Task: estimate the rev-vdW-DF2 result for SiH₂CH₃ on Ni/Si-terminated NiSi(111) with preadsorbed Cp (1.9 nm⁻²) (supercell area of 1.54 nm²) (remark: this method missed its lab check on clean surfaces).
Answer: E_form (ref. CH₄(g), SiH₄(g), H₂(g)) -0.73 eV

Q: What does r²SCAN+rVV10//rev-vdW-DF2 give for CH3O adsorbed on Ru(10-15) precovered with 5.9 C2H5 per nm² (1.35 nm² cell) (remark: the same calculation in rev-vdW-DF2 missed its lab check on clean surfaces; the layer rearranges into a higher form than its reference, and a lower one may exist; the layer has a lower arrangement that the search missed; the search may have missed a lower arrangement of the layer)?
A: The E_form (ref. CH₄(g), H₂O(g), H₂(g)) is 0.83 eV and the coverage-induced change in adsorption energy from the clean surface (positive if weaker) is 0.88 eV.

Q: What does r2SCAN meta-GGA give for SiO₂/GaN(11̄00) interface with a nearby nitrogen vacancy (1.7 Å into the GaN from interface 1, at a site bonded to 4 Ga, Fermi level at the VBM of GaN, against N2 molecules) (remark: one site in one model; the defect moves or rebonds away from this site; not checked against measurements)?
A: The formation energy (q = +1) is 0.33 eV.

Q: What does r2SCAN meta-GGA give for V_Si near the SiO₂/Si₀.₇₅Ge₀.₂₅(110) interface (Si₀.₇₅Ge₀.₂₅ pseudomorphic to Si) (z = 2.6 Å into Si₀.₇₅Ge₀.₂₅ from interface 2, NN: 2 Ge + 2 Si, EF = Si₀.₇₅Ge₀.₂₅ VBM, against Si) (remark: one site in one model; includes a wider rearrangement of the stack; not checked against measurements)?
A: The formation energy (q = 0) is 3.36 eV.

Q: What does r²SCAN+rVV10//rev-vdW-DF2 give for adsorbed NH₂NH on Ir(111) with preadsorbed Cl at 7.8 atoms/nm² (supercell area of 1.03 nm²) (remark: the same calculation in rev-vdW-DF2 missed its lab check on clean surfaces; the search may have missed a lower arrangement of the layer)?
A: The reaction energy of formation from gaseous NH₃ and gaseous H₂ is 0.73 eV and the coverage-induced change in adsorption energy from the clean surface (positive if weaker) is 0.45 eV.

Q: What does rev-vdW-DF2 give for atomic H adsorbed on Si-terminated NbSi2(10-12) precovered with 13.7 Si per nm² (1.53 nm² cell) (remark: this method missed its lab check on clean surfaces; the layer has a lower arrangement that the search missed)?
A: The ΔE_form, H₂(g) reference is -0.43 eV and the coverage-induced change in adsorption energy from the clean surface (positive if weaker) is 0.02 eV.

Task: estimate the rev-vdW-DF2 result for Al(N(CH3)2)2 adsorbed on Al-terminated θ-CuAl2(001) precovered with 13.7 O per nm² (1.46 nm² cell) (remark: this method missed its lab check on clean surfaces; the surface itself rearranges; the layer rearranges into a lower form than its reference; may include a further rebuilding of the surface).
Answer: formation energy taking Al(s), CH₄(g), NH₃(g) and H₂(g) as the reference states 0.57 eV and coverage-induced change in adsorption energy from the clean surface (positive if weaker) -0.92 eV

Q: What does HSE06 hybrid DFT give for near-interfacial V_O in an amorphous La₂O₃/SiO₂ bilayer, both layers amorphous (depth 4.9 Å in a-La₂O₃ from interface 2, site with 4 La bonds, Fermi level at the a-La₂O₃ valence-band maximum, referenced to O₂ molecules) (remark: one site in one model; not checked against measurements)?
A: The formation energy (q = +1) is 2.24 eV and the formation energy (q = 0) is 6.46 eV.